Computed values

formula, case, theory, remark, result
Cl substituting for Si at the coincidence interface of tetragonal MoSi2(110) with TiN(001), "one solute atom per 1.06 nm², matched at 6:12 surface cells, rotated by 1.7°, TiN strained by 2.7% and -3.8%", PBEsol, "not checked against measurements; an idealized interface, with no sites tried inside the TiN", "ΔE_seg for the lowest-energy segregation site, bulk MoSi2 substitutional reference (negative = attractive) -2.25 eV"
Ru_Mo substitutional defect at the (114) symmetric [1-10]-tilt grain boundary in C11b MoSi2, "replacing Mo at the most open boundary site, coverage of one solute atom per 0.81 nm²", r2SCAN, not checked against measurements, "solute segregation energy, referenced to a substitutional site in bulk MoSi2 (negative values favour segregation) -1.07 eV"
B_Si substitution at the coincidence-site-lattice interface between tetragonal MoSi2(110) and a graphene bilayer, "substitution at the most open Si site, coverage one solute per 0.71 nm², 4:13 surface-cell coincidence, twist 13.9°, graphene strained 2.1%/1.8%", r2SCAN+rVV10, "not checked against measurements; an idealized interface, with no sites tried inside the graphene; the solute relaxes over 1 Å off that site", "solute segregation energy, referenced to a substitutional site in bulk MoSi2 (negative values favour segregation) -0.15 eV"
"substitutional Cu on Mo sites at the MoSi2(110)/TaN(0001) interface (tetragonal MoSi2, Ta-terminated WC-type TaN)", "Γ = 1/0.71 atoms/nm², 4:9 interface supercell, twisted by 0.1°, TaN lattice strained 2.8% and 2.5%", RPBE, "not checked against measurements; an idealized interface, with no sites tried inside the TaN", "ΔE_seg for the lowest-energy segregation site, bulk MoSi2 substitutional reference (negative = attractive) -2.11 eV"
S substituting for Si at the coincidence interface of tetragonal MoSi2(110) with O-terminated α-quartz SiO2(0001), "solute replacing Si, d = 0.9 Å from the interface plane, solute density 1/1.59 nm⁻², coincidence cell 9:7, twist 19°, ε(SiO2) = 4.4%, 4%", r2SCAN, "not checked against measurements; an idealized interface, with no sites tried inside the SiO2; the partner has distorted; the solute relaxes over 1 Å off that site", "solute segregation energy, referenced to a substitutional site in bulk MoSi2 (negative values favour segregation) -1.53 eV"
Ti substituting for Mo at the coincidence interface of tetragonal MoSi2(110) with Si-terminated 3C-SiC(111), "one solute atom per 0.71 nm², matched at 4:9 surface cells, rotated by 0.1°, SiC strained by -2% and -2.3%", r2SCAN, "not checked against measurements; an idealized interface, with no sites tried inside the SiC", "ΔE_seg for the lowest-energy segregation site, bulk MoSi2 substitutional reference (negative = attractive) -0.91 eV"